With r2SCAN, we obtain for V3In2Sn5 [C2/m] an average volume per atom of 22.2 Å3/atom.
Calculations on Sr2Ag2O3 [Pmmn] with r2SCAN yield a D$_{calc}$ of 6.48 g/cc, an energy relative to the most stable decomposition products of 37 meV atom⁻¹, a cohesive energy per atom of 4.32 eV per atom and a DOS(E$_F$) of 0.14 per eV per atom.
With GW (G₀W₀@r2SCAN), we obtain for boron oxide-II a calculated electronic band gap of 12.09 eV. In experiments on B2O3 (phase not stated), the band gap is 9.0 eV.
Calculations on Bi$_2$Cd$_2$Mn$_3$In$_2$Ga$_2$Te$_8$ [#25] with r2SCAN+rVV10 yield a D$_{calc}$ of 5.72 g/cc, an energy relative to the most stable decomposition products of 79 meV atom⁻¹ and a cohesive energy per atom of 2.96 eV per atom.
With r2SCAN+rVV10, we obtain for LiZn$_2$ScS$_4$ [#156] an average volume per atom of 18.6 Å3/atom.
Calculations on Y$_2$NiSnSe$_6$ [#12] with r2SCAN+rVV10 yield a calculated electronic band gap of 0.39 eV.
With r2SCAN, we obtain for the (123) surface of LiCuP2N4 [I-4] (remark: may be polar) a surface energy γ of 2.05 J/m2.
Calculations on CaIn$_2$O$_2$ [#14] with r2SCAN yield a ΔE$_f$ of -1.86 eV per atom.
With r2SCAN, we obtain for CaRu$_2$O$_5$ [#15] a max. atomic moment of 0.53 Bohr magnetons, a saturation magnetisation μ_0M_s of 0.00 T and a ferromagnetic stabilization energy relative to the lowest competing magnetic order of -10 meV per magnetic atom.
Calculations on MnGe2 [Pmmm] with r2SCAN yield a rigidity modulus of 48 GPa and a modulus of elasticity in tension of 120 GPa.
With r2SCAN+DMFT at 600 K with a fixed double counting, we obtain for Ba4TiNb3O12 [Im-3m] (double counting: fixed, bands: r2scan, kelvin: 600) a magnetic-ion share of the DMFT DOS at the gap edge where that share is smaller (0 if gapless or if a wide band sets the gap) of 0.00 %.
With PBEsol, we obtain for Mg$_2$Fe$_2$SnGe [#99] a bulk modulus B of 81 GPa.
With r2SCAN, we obtain for Fe$_6$RuAl$_8$ [#123] a D$_{calc}$ of 5.42 g/cc, a cohesive energy per atom of 4.45 eV per atom and a DOS(E$_F$) of 0.529 per eV per atom.
With r2SCAN+rVV10, we obtain for SbSiSe4 [C2/m] a net spin moment of 0.00 μ_B/atom.
Calculations on Ag2SeO2 [R-3m] with r2SCAN yield a calculated electronic band gap of 1.63 eV.
Calculations on Ag$_2$Bi$_2$O$_3$ [#129] with r2SCAN+rVV10 yield a D$_{calc}$ of 9.15 g/cc, an energy relative to the most stable decomposition products of 264 meV atom⁻¹, a cohesive energy per atom of 3.55 eV per atom and a DOS(E$_F$) of 0.10 per eV per atom.
With r2SCAN, we obtain for GdIn$_2$O$_4$ [#164] a ΔE$_f$ of -2.38 eV per atom.
Calculations on AgTiO$_2$ [#31] with r2SCAN+U yield an average volume per atom of 12.7 Å3/atom.
Calculations on ScNi$_2$B [#180] with r2SCAN yield a D$_{calc}$ of 5.97 g/cc, an energy relative to the most stable decomposition products of 33 meV atom⁻¹, a cohesive energy per atom of 5.43 eV per atom and a DOS(E$_F$) of 0.19 per eV per atom.
With r2SCAN, we obtain for Cs$_2$K$_2$LiInSn$_3$ [#9] an average volume per atom of 40.6 Å3/atom.
Calculations on Sn$_2$O$_4$Se [#8] with r2SCAN+rVV10 yield a net spin moment of 0.00 μ_B/atom.
With r2SCAN, we obtain for the (210) surface of TiO2 [I-42d] (remark: perhaps lowered by a distortion) a surface energy γ of 0.97 J/m2. In the lab, TiO2 (rutile, P42/mnm) shows a mean surface energy of 2.2 J/m² (anhydrous surface).
Calculations on the (100) surface of TaOs8C [Cmcm] with r2SCAN yield a surface energy γ of 2.88 J/m2.
Calculations on TiRuO$_4$ [#113] with r2SCAN yield a max. atomic moment of 1.06 Bohr magnetons, a saturation magnetisation μ_0M_s of 0.00 T and an abs(P(E$_F$)) of 0.00 %.
Calculations on NaClF$_2$ [#166] with derived from G₀W₀@HSE06 yield a band gap increase from HSE06 to G0W0 of 3.24 eV.
Calculations on K3NaCd2Bi2O [Immm] with r2SCAN yield a net spin moment of 0.00 μ_B/atom.
With r2SCAN+rVV10, we obtain for AgBi$_2$SbO$_6$ [#166] a calculated E$_g$^dir of 2.18 eV.
Calculations on β-silicon nitride [#176] with diffusion Monte Carlo on cohesion (with LDA's fixed nodes) yield a diffusion Monte Carlo cohesive energy of 6.08 eV per atom. Experimentally, Si3N4 (α, P31c) has a cohesive energy of 3993.2 kJ/mol.
With r2SCAN+U, we obtain for LaMnHfO5 [P21/c] an average volume per atom of 12.3 Å3/atom.
Calculations on NbP [P-6m2] with r2SCAN+rVV10 yield an average volume per atom of 15.9 Å3/atom.
Calculations on MgSi$_3$ [#11] with r2SCAN yield a D$_{calc}$ of 2.28 g/cc, an energy relative to the most stable decomposition products of 83 meV atom⁻¹, a cohesive energy per atom of 3.92 eV per atom and a DOS(E$_F$) of 0.12 per eV per atom.
Calculations on CsFeSiO4 [P63] with r2SCAN yield a D$_{calc}$ of 3.88 g/cc, an energy relative to the most stable decomposition products of 13 meV atom⁻¹ and a cohesive energy per atom of 5.43 eV per atom.